Compound  Symmetry  Method  Result
monoclinic Ag2ThI8  C2/m  r2SCAN+rVV10  formation energy -0.7 eV/atom
rhombohedral Cu2TcBr6  R-3  r2SCAN+rVV10  net magnetic moment 0.0 μB/atom